RPBE gives an As dangling bond (back-bonds to one As, one Ga and one In) near Al2O3 on In0.5Ga0.5As(001) with an As-terminated surface (1.4 Å into the In0.5Ga0.5As from interface 2, the lower As-terminated (001) face of In0.5Ga0.5As against Al2O3, total charge 0, reaction: As-H + H′2 → As-H′ + HH′) (remark: one path at one site in one model; an end point may not be fully relaxed; more than one step, with one saddle converged; not checked against measurements) a saddle-point energy measured from the neutral passivated site and a gas-phase H2 molecule at infinite separation of 1.11 eV.
HSE06+D3(BJ) gives a near-interface O dangling bond back-bonded to two Al for amorphous Al2O3 on monolayer MoS2 (1.6 Å into the amorphous Al2O3 from interface 1, total charge 0, reaction: O-H + H′2 → O-H′ + HH′) (remark: one path at one site in one model; an end point may not be fully relaxed; not checked against measurements) a saddle-point energy measured from the neutral passivated site and a gas-phase H2 molecule at infinite separation of 1.41 eV and an energy of the final state with respect to the neutral passivated site alone and a free H2 molecule of -0.15 eV.